crystal; symmetry; case; functional; remark; result
rhombohedral NiAl(10-10) slab; R-3m; 7.1 Å slab; DFT (PBE); -; "mean distance to the closest neighbouring atom 2.384 Å; distance between the top and bottom atomic planes of the slab 5.433 Å; min. internuclear distance 2.346 Å"
monoclinic GaAl2As3; Cm; neutral arsenic monovacancy (V_{As}) (site 1 of 6), supercell of 36 atoms; DFT-LDA; doubtful; "net spin magnetic moment per cell 0.299 Bohr magnetons; largest single-site spin moment (m_max) 0.065 Bohr magnetons"
MgCd2Zn3S3Se3; P31m; -; DFT (PBE); -; atomic volume 24 Å³/atom
tetragonal Ni2TlS2(101) slab; I4/mmm; 10.7 Å slab; DFT (PBEsol); -; density of states within about 0.2 eV of the Fermi energy 0.906 states/eV per atom
tetragonal PtNiGe(100) slab; I-4m2; 9.7 Å slab; MACE-MPA-0 (machine-learned potential); doubtful; surface formation energy 1.2 J m-2
cubic SiGe7; P-43m; -; Tersoff (force field); -; bulk modulus K 78 GPa
La5Pb3; P63/mcm; K substituting for La (8-fold site), 1 in 20; r2SCAN meta-GGA; -; density of states within about 0.4 eV of the Fermi energy 0.787 states/eV per atom
orthorhombic NbMo3Se8; Pmm2; -; r2SCAN+D3(BJ); -; "unit cell dimension a 3.345 Å; length of lattice vector b 12.86 Å; lattice parameter c 5.794 Å"